1. RuGa2 (Fddd), +0.75% biaxial strain in the (001) plane: r2SCAN+rVV10 computed lowest direct band-gap energy E$_{dir}$ 1.180 eV
2. MoW3 (Immm), -1% biaxial strain in the (010) plane: HSEsol computed E$_{gap}$ 0.00 eV
3. FeCo$_{3}$S$_{4}$ (No. 121): r2SCAN+D3(BJ) (remark: doubtful) computed E$_{gap}$ 0.00 eV
4. Cu$_{3}$Ni$_{4}$Ge$_{2}$ (No. 164): DFT-r2SCAN (remark: without LO-TO splitting) ω$_{max}$(Γ) 253 cm-1
5. MgCuAl (No. 74): DFT-PBEsol electrical resistivity at 300 K 6.9 uOhm cm
6. HgBe$_{3}$S$_{2}$Se$_{2}$ (No. 25), +1.6% biaxial strain in the (001) plane: SCAN+rVV10 computed lowest direct band-gap energy E$_{dir}$ 1.892 eV
7. Sr$_{2}$AuIn$_{3}$ (No. 8): DFT-r2SCAN unit-cell parameter a 11.61 Å, b 4.915 Å, c lattice constant 7.949 Å, crystal density 7.051 g/cm^3, average distance from each atom to its closest neighbor 3.034 Å, lattice angle β of the conventional cell 131.9 degrees
8. CaYPdAg (No. 216): DFT-PBEsol ΔE$_{f}$ -0.51 eV atom⁻¹